Within LAK, tetragonal Al6PdCa (space group P4/mmm, No. 123) (-0.8% biaxial strain in the (001) plane) is found to have a volume of 19.3 Å³/atom. tetragonal ZrAg2MgSe4 (space group I-42m, No. 121) was studied in DFT-LDA (remark: doubtful), where its hole mass (harmonic mean over directions) equals 1.743 m_e.